According to r2SCAN, hexagonal close-packed niobium (remark: doubtful: it includes the strain energy of another functional's geometry) has a ΔE relative to P6/mmm of 117.6 meV/atom.